HSE12 gives Cd3HgMg2O6 (P1) a theoretical band gap of 2.24 eV.
hybrid DFT (HSE06) gives the neutral V_Sn defect in Ca₂SnS₄ (Ama2) (supercell size: 28 atoms, reference: pure elements) a formation energy of 3.48 eV.
r²SCAN+rVV10 predicts that the neutral Sn_Pt defect (8-fold site) in Pt₂Ni₃Sn₄ (P3m1) (36 atoms per supercell) has a density of states within about 0.4 eV of the Fermi level of 0.429 states/eV per atom.
PET-MAD-S 1.6 (machine-learned potential) gives Ba₆Mg₆In₄GaGe (P6̄2m) an elastic constant C44 of 23.78 GPa, a highest zone-centre vibration of the computed cell of 189.4 cm⁻¹, an energy of mixing from Ba3Mg3In2Ga and Ba3Mg3In2Ge in the P-62m structure of -1.212 meV/atom, a Poisson's ratio (Hill average) of 0.290, a longitudinal speed of sound in a polycrystal of 3.208 km/s and a transverse speed of sound in a polycrystal of 1.745 km/s.
r²SCAN+D3(BJ) predicts that the neutral V_Sb defect (site 4 of 8) in ordered Ga₀.₁₂₅Al₀.₈₇₅Sb (Cm) (32 atoms per supercell) has a theoretical widest gap near the Fermi level of 0.201 eV and a theoretical gap between filled and empty levels of 0.000 eV.
SevenNet-0 (machine-learned potential) gives Zr₂Ir₃In₂ (R3̄m) a bulk modulus of 135 GPa.
hybrid DFT (HSE06) predicts that RbAgZnSe2 (C2/m) has a theoretical widest gap near the Fermi level of 2.492 eV and a theoretical gap between filled and empty levels of 2.492 eV.
HSE12s predicts that Sr₂HfTe₄(010) (Pbam) (slab thickness = 13.1 Å) has an electron affinity of 3.51 eV.
MS2 gives Al2Si2TeSe (P2/m) (remark: doubtful: it includes the strain energy of another functional's geometry) a formation energy of -0.43 eV per atom.
DFT (r2SCAN) gives Sr₂CaRuO₆ (P2₁/c) a lattice constant a of 5.735 Å, a lattice constant b of 5.834 Å and a lattice constant c of 9.931 Å.
DFT (r2SCAN) predicts that the neutral V_O defect in Ca₃CoMnO₆ (R3̄c) (supercell size: 44 atoms, reference: pure elements) (remark: doubtful: the cells may differ in a second way, such as a distortion that only some of them made, so their differences needn't come from the stated change) has a formation energy of 2.55 eV.
MS0 gives the neutral V_Cs defect in beta-CsBiS₂ (32 atoms per supercell) a net spin moment of the cell of 0.998 μB and a largest spin moment on one atom of 0.117 μB.
SevenNet-l3i5 (machine-learned potential) gives the (100) surface of PdAuAgIn (I-4m2) (4.2 Å film) a surface energy of 0.86 J/m².
DFT-LDA gives chalcopyrite ZnGeSb2 (I-42d) a shear modulus (Hill average) of 30.70 GPa, a Young's modulus (Hill average) of 78.76 GPa, an elastic constant C11 of 89.31 GPa, an elastic constant C12 of 46.42 GPa, an elastic constant C13 of 46.00 GPa and an elastic constant C33 of 88.81 GPa.
hybrid DFT (HSE06) gives the neutral Hᵢ defect in Zr₄C₃P (P6₃/mmc) (48 atoms per supercell) a density of states within about 0.4 eV of the Fermi level of 0.160 states/eV per atom.
HSE12 gives Ta₃ZnC₂ (P6₃/mmc) a density of states within about 0.4 eV of the Fermi level of 0.273 states/eV per atom.